| formula | space group | system | functional | remark | result |
|---|---|---|---|---|---|
| ZrPt4HgAu3 | Fmm2, orthorhombic | - | MACE-MPA-0 (machine-learned potential) | - | incompressibility 184 GPa |
| Cu2GaAsSe4 | I-42m, tetragonal | - | PET-OMat-S (machine-learned potential) | - | frequency of the lowest Γ-point optical mode (negative values denote imaginary frequencies) 51.34 1/cm |
| IrAsTe | P21/c, monoclinic | neutral native iridium interstitial (Ir_{i}), 24-atom cell, from the pure elements | r²SCAN | - | ΔE_f 3.44 eV |
| rutile manganese(IV) oxide | - | neutral native oxygen interstitial (O_{i}), 24-atom cell | HSE06 | - | total spin magnetic moment of the cell 0.000 μB; largest local spin magnetic moment μ_spin 2.547 μB |
| TaWMo3N5 | P3m1 | - | LDA | - | D(E) averaged from about 0.4 eV below to about 0.4 eV above E_F 0.489 states/eV per atom |
| Pb5SnS5Te | Cm | neutral Pb interstitial, 36-atom cell | HSE06 | - | computed max. energy gap near E_F 0.643 eV; computed HOMO-LUMO gap 0.321 eV |
| CuAl2-type Ta2Ni | I4/mcm, tetragonal | substitutional indium on the tantalum site (InTa), 1 in 16 | optPBE-vdW | doubtful: it includes the strain energy of another functional's geometry | substitution energy 0.87 eV |
| Pd2AuSn4 | R-3m | (10-11) surface, 11.2 Å film | HSE06 | - | computed E_g 0.00 eV |